gaseous CrO2(OiPr)2⁺, doublet, cation of: diisopropoxodioxochromium by ωB97X-D3(BJ) (remark: the ion is at best metastable) → charge on the Cr atom from Hirshfeld population analysis (HPA) 0.82 e, Hirshfeld net atomic charge of each oxygen atom bonded only to the central chromium atom -0.22 e, least positive Hirshfeld charge on one isopropoxo ligand 0.14 e, most positive Hirshfeld charge on one isopropoxo ligand 0.48 e, net Hirshfeld spin population at the Cr site -0.08, Hirshfeld spin population per terminal O on the central Cr 0.06
gaseous Cr(C2H4)(CO)4, name: tetracarbonyl(ethylene)chromium by ωB97X-D3(BJ) → charge on the Cr atom from Hirshfeld population analysis (HPA) 0.29 e, total Hirshfeld charge of the C2H4 fragment 0.01 e, lowest CO ligand charge (Hirshfeld) -0.11 e, most positive Hirshfeld charge on a single CO ligand -0.05 e